Computed values

amorphous InGaZnO4 (cooled at 3 K/ps), O atom (neighbours Ga at 1.79 Å (which has 3 O), In at 2.14 Å (5 O), In at 2.25 Å (6 O); 1.99 Å from the defect) at an O vacancy (charge +2; the missing O was bonded to 1 In and 2 Ga; nearest metals Ga at 2.2 Å, In at 2.5 Å, Ga at 2.7 Å, Ga at 3.2 Å and In at 3.7 Å) by r2SCAN with a full core hole (remark: such values missed their lab check; a learned potential made the glass; includes a lasting rearrangement of the glass) → O K-edge XAS onset shift vs. the same atom in the defect-free structure -0.09 eV, change in oxygen K-edge X-ray absorption centroid energy from that of the same atom without the defect -0.52 eV